First-principles data

NaTl-type LiCd by MACE-MPA-0 (machine-learned potential) (remark: without LO-TO splitting) -> top optical phonon 314 cm⁻¹
TaVH (space group Cm), +1% biaxial strain in the (001) plane by MACE-MPA-0 (machine-learned potential) -> energy relative to the unstrained cell 1.533 meV/atom, mean in-plane stress, positive in tension 2.140 GPa